DFT results

According to PBE0-D3(BJ)//ωB97X-D3(BJ), the gas-phase DI process e⁻ + CF3SO3H → 2e⁻ + SO2(OH)⁺ + CF3 (parent molecule: trifluoromethanesulfonic acid) (remark: not checked against measurements) has a minimum energy thermochemically required for the reaction at 0 K of 12.36 eV.

According to PBE0-D3(BJ)//ωB97X-D3(BJ), the gas-phase dissociative electron attachment e⁻ + GaMe(vinyl) → Ga(vinyl) + CH3⁻ (remark: not checked against measurements) has a minimum energy thermochemically required for the reaction at 0 K of 1.50 eV.

According to r²SCAN-D4//ωB97X-D3(BJ), the gas-phase ion-pair formation e⁻ + LaCl3(C2H4) → LaCl2(C2H4)⁺ + Cl⁻ + e⁻ (remark: not checked against measurements) has a minimum energy thermochemically required for the reaction at 0 K of 7.29 eV.

According to ωB97M-V//ωB97X-D3(BJ), the dipolar dissociation (DD) channel e⁻ + IrCl(PF3)2 → Cl⁻ + [Ir(PF3)2]⁺ + e⁻ (gas phase) (remark: not checked against measurements) has a minimum energy thermochemically required for the reaction at 0 K of 8.35 eV.

According to PBE0-D3(BJ)//ωB97X-D3(BJ), the gas-phase dissociative electron attachment e⁻ + HfCp(OMe)2 → Hf(OMe)2⁻ + Cp (remark: not checked against measurements) has a minimum energy thermochemically required for the reaction at 0 K of 3.99 eV.

At the B2GP-PLYP-D3(BJ)//ωB97X-D3(BJ) level, the gas-phase dissociative electron attachment e⁻ + GeH(OMe) → GeH + OCH3⁻ (remark: not checked against measurements) shows a minimum energy thermochemically required for the reaction at 0 K of 2.33 eV.

At the ωB97M-V//ωB97X-D3(BJ) level, the gas-phase dissociative electron attachment e⁻ + AlMe3(NMe3) → AlMe2(NMe3) + CH3⁻ (remark: not checked against measurements) shows a minimum energy thermochemically required for the reaction at 0 K of 3.79 eV.

At the ωB97M-V//ωB97X-D3(BJ) level, the gas-phase dissociative ionization e⁻ + AlCl(NEtMe) → AlCl⁺ + NEtMe + 2 e⁻ (remark: not checked against measurements) shows a minimum energy thermochemically required for the reaction at 0 K of 10.94 eV.

At the B2GP-PLYP-D3(BJ)//ωB97X-D3(BJ) level, the gas-phase dissociative electron attachment e⁻ + GeMe2Et → GeMeEt⁻ + CH3 (remark: not checked against measurements) shows a minimum energy thermochemically required for the reaction at 0 K of 1.50 eV.

At the r²SCAN-D4//ωB97X-D3(BJ) level, the gas-phase electron-impact dissociative ionization e + TaFCl3 → TaCl3⁺ + F + 2e (remark: not checked against measurements) shows a minimum energy thermochemically required for the reaction at 0 K of 13.45 eV.

According to ωB97M-V//ωB97X-D3(BJ), the gas-phase dissociative ionization e⁻ + MePO3H2 → PO(OH)2 + CH3⁺ + 2 e⁻ (parent molecule: methylphosphonic acid) (remark: not checked against measurements) has a minimum energy thermochemically required for the reaction at 0 K of 13.75 eV.

According to B2GP-PLYP-D3(BJ)//ωB97X-D3(BJ), the gas-phase dissociative electron attachment e⁻ + SiH2MeCl → SiH2Me⁻ + Cl (remark: not checked against measurements) has a minimum energy thermochemically required for the reaction at 0 K of 3.75 eV.

At the B2GP-PLYP-D3(BJ)//ωB97X-D3(BJ) level, the gas-phase dissociative electron attachment e⁻ + Ge(OH)(hfac) → Ge(OH) + hfac⁻ (hfac: hexafluoroacetylacetonato) (remark: not checked against measurements) shows a minimum energy thermochemically required for the reaction at 0 K of 0.25 eV.

At the r²SCAN-D4//ωB97X-D3(BJ) level, the gas-phase EI fragmentation pathway MoOS + e⁻ → MoO + S⁺ + 2e⁻ (remark: not checked against measurements) shows a minimum energy thermochemically required for the reaction at 0 K of 15.29 eV.

According to r²SCAN-D4//ωB97X-D3(BJ), the gas-phase EI fragmentation pathway SiH2 + e⁻ → SiH + H⁺ + 2e⁻ (remark: not checked against measurements) has a minimum energy thermochemically required for the reaction at 0 K of 16.72 eV.

According to PBE0-D3(BJ)//ωB97X-D3(BJ), the gas-phase dissociative ionization e⁻ + Hf(OEt)4 → Hf(OEt)3⁺ + OEt + 2 e⁻ (remark: not checked against measurements; a structure keeps a stray imaginary mode) has a minimum energy thermochemically required for the reaction at 0 K of 10.66 eV.